First-principles data

Within transition-state theory on r2SCAN+rVV10, the reaction [C5H7O2]* + Hf(NEtMe)4 → NEtMe* + [C5H7O2]Hf(NEtMe)3* (Hf(NEtMe)4 = tetrakis(ethylmethylamido)hafnium) at a full inhibitor layer of acetylacetone (enol) (bound by Hacac + OH* → C5H7O2* + H2O; 3.3 per nm²), less one molecule per cell, on a-HfO2 (6.7 OH/nm²) (1.19 nm² cell, gas at 10 Pa) (remark: not checked against measurements; crowded by its periodic images; from a constrained structure, not a true saddle; one patch of a glass that a learned potential made; other bonds change too; with estimated vibrations) is found to have a log10 of the net turnover frequency in s⁻¹ at 350 °C, neglecting competing reactions of -20.2.